Within BEEF-vdW, Sn₂CdO₂Cl₂ (space group C2/m) is found to have a volume of 24 Å³/atom.
the hafnium tin oxide HfSnO₄ (space group Cmmm) (at 5 gigapascals) was studied in DFT (r2SCAN), where its lowest optical phonon at the zone centre (negative if imaginary) equals 108.3 cm⁻¹, its mean lattice thermal conductivity at 300 K equals 36.76 W/(m K) and its mean lattice thermal conductivity at 300 K with a single isotope of each element equals 37.51 W/(m K).